First-principles data

formula; space group; system; theory; remark; result
clean Ir(111); -; "Cl atom (in ClMoO2; bonded to Mo) of the adsorbed product of the step MoO2Cl2 → MoO2Cl* + Cl*, areal coverage of 0.98 per square nanometer"; PBEsol ΔSCF on r2SCAN+rVV10 geometries; "its lab check passed, but had no case like this; the product may have lower forms"; Cl 2p3/2 XPS peak position on a Fermi-referenced binding-energy scale calibrated with one measured line 198.49 eV
initially unpassivated InP(110) with chlorine adsorbed to an areal density of 2.7 atoms/nm²; -; removal of one surface atom as InCl(g), 1.47 nm^2 surface supercell; HSE06//r2SCAN+rVV10; "not checked against measurements; a rebuilt layer, which a real surface needn't reach; an upper bound"; energy of removal at the most favourable site found, using surface ligands where any are needed 2.17 eV
OH-terminated α-cristobalite SiO₂(101), 4.9 single SiOH/nm²; -; "reaction O-Hf(NEtMe)3* + HCOOH → O-Hf(NEtMe)2(O2CH)* + HNEtMe (co-reactant's ligand exchange; following O-H* + Hf(NEtMe)4 → O-Hf(NEtMe)3* + HNEtMe; the grafted Hf is bonded to one O and one OH of the surface), periodic surface cell, 1.63 nm²"; r2SCAN+rVV10; the saddle may be that of another motion; "ZPE correction to the activation barrier, relative to the adsorbed state -0.04 eV; ΔZPE of the transition state relative to the separated reactants 0.03 eV"
trigonal CuNiSb₂; P3̄m1, #164; -; PBEsol + Boltzmann transport; the same calculation in r2SCAN missed its lab check; "a-axis phonon-limited resistivity at 295 K 7.38 uOhm cm; ρc(295 K), phonon-limited 12.4 uOhm cm; phonon-limited electrical resistivity at 295 K, averaged over directions 8.54 uOhm cm"
substitutional W atom in the top layer of Pt(111); -; -; r2SCAN+rVV10 on rescaled rev-vdW-DF2 geometries; "the same calculation in rev-vdW-DF2 missed its lab check on pure metals; reference state: run without spin, though it may be magnetic"; E_seg (vs. equivalent site 4.6 Å deep, negative when this site is preferred) 1.14 eV
parallel bilayer of WSi2N4 on MoSi2N4 in AbBcBbA CaAbAaC stacking; -; site order bottom to top, uppercase = anion, coherently strained layers; rev-vdW-DF2; not checked against measurements; "valence band edge referenced to the upper vacuum level -5.364 eV; conduction band minimum relative to the top vacuum level -3.979 eV"
elementary step SiF₂I* → SiFI* + F* on the Ni-terminated (100) surface of δ-Ni₂Si (axes b < a < c); -; -; harmonic transition-state theory on RPBE//rev-vdW-DF2; an adsorbate has partly split; common logarithm of the rate constant of the back reaction in s⁻¹ per site, at 300 °C and unit coverages 7.0
reaction Ru(Me-amd)(CO)* → Ru(CO)* + Me-amd* on Ru(10-11); -; Me-amd: N,N'-dimethylacetamidinate; RPBE//rev-vdW-DF2; "this method puts whole depositions too far uphill; close to its periodic image, so may depend on the cell's size"; reaction energy at infinite separation of the adsorbed species -0.49 eV
YAG (Al₅Y₃O₁₂); Ia3̄d, #230; substitutional Ru impurity at the Al site (Ru_Al), lattice site of multiplicity 16 and Wyckoff letter a, bonded to 6 O, bond lengths averaging 1.92 Å; DD-RSH-CAM; "less sure for a partly filled d or f shell; the host's gap may be too wide"; "(+1/+2) defect level above the top of the valence band 2.51 eV; (+1/+2) defect level below the bottom of the conduction band 5.58 eV; (0/+1) defect level above the top of the valence band 3.96 eV; (0/+1) defect level below the bottom of the conduction band 4.12 eV; (-1/0) defect level above the top of the valence band 5.51 eV; (-1/0) defect level below the bottom of the conduction band 2.58 eV"
3R-MoS₂; -; Cr at an interstitial site (Crᵢ); r2SCAN+rVV10 with HSE06 band edges; "a lower state may be missing; a charge may not be stable; such peaks were too low in GaN"; photoluminescence peak energy for radiative recombination of a conduction-band electron with the defect in charge state +2 1.15 eV
cubic ScAl₃; Pm3̄m, #221; freestanding NW (wire axis ∥ [110], D = 0.95 nm), 24 atoms/cell, cell formula Al₁₈Sc₆, 300 K, I ∥ wire axis; r2SCAN; not checked against measurements; "conductance in the ballistic limit 5.10 G₀; specific ballistic conductance Gb/A 0.558 ×10¹⁵ S/m²; bulk-normalized ballistic conductance per area 0.976; fraction of bulk conductivity at the same constant scattering time 0.609"
Ge-substituted In₂O₃ (Ia-3, 3.12% of In atoms replaced, dopant density 9.5×10²⁰ cm⁻³); -; periodic supercell, dopant charge state q = 0, site next to 6 O, undoped r2SCAN cell parameters, site point group -3, SOC not included; HSE06 on r2SCAN geometries; "this method missed its lab check; another form is close in energy, and other methods may prefer it"; "Fermi level relative to the valence band maximum 3.621 eV; blue shift of the absorption edge 1.046 eV; conduction-electron optical mass m_opt 0.370 m_e; bare plasma energy 1.88 eV"
polar o-Hf₀.₅Zr₀.₅O₂ co-doped on the cation sublattice with Y (12.5%) and Ta (12.5%); -; fully relaxed, one Hf₁₂Zr₁₂Y₄Ta₄O₆₄ SQS, uniform switching through the tetragonal P4_2/nmc structure; LDA; not checked against measurements; "polarisation switching barrier 41.4 meV per formula unit; energy difference between the reversed and initial states at fixed dopant positions -3.0 meV per formula unit; Psp (half the switching charge along c) 55.6 μC/cm2"
nitrogen substituting for oxygen in amorphous indium gallium zinc oxide (In:Ga:Zn = 3:2:1); -; nearest neighbors of the original O atom: Ga (1.91 Å), In (2.17 Å), In (2.21 Å), Zn (2.24 Å), EF = EC, vs. ½N₂ and ½O₂; HISS; "a learned potential made the glass; not checked against measurements, and a related check on crystals missed; a single hole may be bound too weakly; one site in one model"; formation energy in charge state 0 4.79 eV
cubic AlCo; Pm3̄m, #221; unsupported 2.99-nm-thick nanosheet with (110) faces, made, at 300 K, for charge transport in the [11̄0] direction in a slab of 15 atomic planes; RPBE on rescaled PBEsol geometries; not checked against measurements; "G_ball/W 13.9 G₀/nm; specific ballistic conductance Gb/A 0.355 ×10¹⁵ S/m²; bulk-normalized ballistic conductance per area 0.847; fraction of bulk conductivity at the same constant scattering time 0.707"
the reaction Ni(CH2CHCH2)(Cp)* + H* → Ni(CH2CHCH2)* + CpH* on Ni(111); -; -; r2SCAN+rVV10//rev-vdW-DF2; "the same calculation in rev-vdW-DF2 missed its lab check; the path may rise further; a lower path, on which other bonds change too, may exist; only an estimate, as no saddle converged"; activation barrier with respect to the separately adsorbed reactants 0.56 eV
amorphous InGaZnO4 of low density (5.24 g/cm³); -; "O atom (bonded to 2 In and 1 Zn; 3.77 Å from the defect) at interstitial H (charge -1; as H on metal; nearest metals In at 1.8 Å, In at 2.8 Å, Ga at 3.0 Å, Zn at 3.2 Å and In at 3.3 Å)"; HSE06 on r2SCAN geometries; "such values missed their lab check; a learned potential made the glass; usually not the lowest form at this charge; includes a lasting rearrangement of the glass"; C_Q (e²qQ/h) of ¹⁷O -4.63 MHz
substitutional defect Co_Mo in an unsupported 2H-MoSe₂ sheet one monolayer thick; -; -; HSE06; such sites, shapes and spins missed their lab check; "net spin magnetic moment (q = +2) 1 μ_B; nearest-neighbour Co–Se distance in charge state +2 2.37 Å; Bader charge on Co (q = +2) 0.44 e; nearest-neighbour Co–Se distance in charge state +1 2.40 Å; Bader charge on Co (q = +1) 0.53 e; nearest-neighbour Co–Se distance in charge state 0 2.43 Å"
Ti at the coincidence interface of Ru(0001) with Al-terminated α-Al2O3(0001); -; area per solute 0.76 nm², supercell with 3:1 surface cells, rotation angle 30°, in-plane strains in Al₂O₃ of -1.6% and -1.6%; r2SCAN; "not checked against measurements; an idealized interface, with no sites tried inside the Al2O3; the cell's two interfaces act on each other across the thin layer"; lowest segregation energy, referenced to a substitutional site in bulk Ru (negative values favour segregation) -0.63 eV
zinc and hafnium co-doped GaN, rocksalt phase, at 16.7% and 16.7% of the cation sites, respectively; -; stress-free, Ga₃₂Zn₈Hf₈N₄₈ SQS supercell, one configuration; PBEsol; not checked against measurements; a-axis lattice parameter 4.308 Å
otherwise clean GaN(10-10); -; "reaction Zn(C2H5)2(g) + NH2* → NH(ZnC2H5)* + C2H6(g) (exchange with a surface group; the two bonds swap partners) at a surface Ga atom, a neighbouring N bears H, 1.32 nm² cell"; r2SCAN+rVV10; the saddle covers only a later part of the step; "transition-state interatomic distance of the Zn–N bond made in the reaction 1.92 Å; transition-state interatomic distance of the C–H bond made in the reaction 1.31 Å; transition-state interatomic distance of the Zn–C bond broken in the reaction 3.67 Å; transition-state interatomic distance of the N–H bond broken in the reaction 1.51 Å; minimum possible magnitude of the imaginary frequency at the saddle point 1086 1/cm"
gas-phase dissociative electron attachment e⁻ + YCl3(SMe2) → YCl3⁻ + Me2S; -; -; ωB97M-V//ωB97X-D3(BJ); not checked against measurements; thermodynamic threshold energy at 0 K -0.19 eV
OH-terminated α-Al₂O₃(0001) with a bridging-OH coverage of 15.3 per nm²; -; "reaction O-H* + O-Zr(C5H5)(NMe2)2* → (O)2Zr(C5H5)(NMe2)* + HNMe2 (later ligand exchange; following O-H* + ZrCp(NMe2)3 → O-Zr(C5H5)(NMe2)2* + HNMe2; the grafted Zr is bonded to one O and two OH of the surface), periodic surface cell, 1.37 nm²"; HSE06-D3(BJ)//r2SCAN+rVV10; "r2SCAN+rVV10 missed its lab check on barriers; no saddle was found"; max(Ej − Ei) over all states i and later states j of the reaction path, including the desorbed state 0.49 eV
gaseous Zr(NMe2)2(OiPr)2; -; -; PBE0-D3(BJ); -; "shortest Zr-N distance, centre to ligand 2.039 Å; maximum Zr-N distance between the central atom and its ligands 2.050 Å; r(Zr-O) between the central atom and the ligand 1.938 Å; intrinsic atomic orbital charge on the central Zr 1.49 e; Bader charge of the central Zr atom 2.51 e"
reaction Cu(hfac)(vtms)* → Cu(CF3C(O)CC(CF3)O)(vtms)* + H* on Al-terminated θ-CuAl2(001) precovered with 15.9 Al per nm²; -; 1.83 nm² cell, hfac: hexafluoroacetylacetonate, vtms: vinyltrimethylsilane, SiC5H12; optB88-vdW//rev-vdW-DF2; "the same calculation in rev-vdW-DF2 missed its lab check on clean surfaces' barriers; the barrier may be far too high, as the path may not begin at the reactant's lowest pose"; ETS − E(gas-phase reactant) -0.58 eV
clean Cu(111); -; "C atom (bonded to H, 2 C and Hf; one of 10 alike) of intact adsorbed HfCp2Cl2, areal coverage of 1.14 per square nanometer"; RPBE ΔSCF on r2SCAN+rVV10 geometries; not checked against measurements; core-level C 1s binding-energy shift (relative to C bonded to H, 2 C and Hf in gaseous HfCp2Cl2, after adding the adsorbate-free surface's work function) -1.01 eV
ZrO₂:Sb (Pca2₁, 12.5% cation-site substitution, 3.12% of O sites vacant for charge balance); -; fully relaxed, one Zr₂₈Sb₄O₆₂ SQS, uniform switching through the tetragonal P4_2/nmc structure; r2SCAN+rVV10; -; "anion switching displacement relative to the cations (mean) 0.431 Å; effective charge per anion over the polarization reversal path -1.88 e"
electron-impact cracking of SeO₂(OH)₂ gas to SeO₂(OH)⁺ + OH + 2e⁻; -; -; CCSD(T)//ωB97X-D3(BJ); not checked against measurements; thermodynamic threshold energy at 0 K 13.15 eV
the reaction Ni(CH2CHCH2)2* + H* → Ni(CH2CHCH2)* + CH3CHCH2* on Ni/Si-terminated NiSi(111); -; -; rev-vdW-DF2; this method puts whole depositions too far uphill; reaction energy at infinite separation of the adsorbed species -1.08 eV
substitutional N on the O site in amorphous In-Ga-O (In:Ga = 1:5); -; Ga–O bond distances of 1.84, 1.84 and 1.92 Å at this oxygen site before the defect is introduced; HSE06; "a learned potential made the glass; not checked against measurements, and a related check on crystals missed; the RPA puts such levels lower in energy; one site in one model; includes a lasting rearrangement of the glass"; (-1/+1) defect level below the bottom of the conduction band 1.04 eV
H_i defect in amorphous In-Zn oxide, cation ratio In:Zn = 1:3; -; Δμ = 0 relative to ½H₂, EF = CBM, sample 7 with 153 atoms; HISS; "a learned potential made the glass; the activation energy is too high, to judge by measurements"; combined formation (lowest) and long-range migration energy, E_f + Eb, in the +1 charge state 0.32 eV
antipolar orthorhombic (Pbca) HfO2 with In on 18.8% of the cation sites and compensating vacancies on 4.69% of the O sites; -; stress-free, one quasi-random Hf26In6O61 cell; PBEsol; not checked against measurements; "minimum pseudocubic lattice parameter 5.044 Å; median of the three pseudocubic lattice parameters 5.074 Å; longest pseudocubic axis 5.212 Å"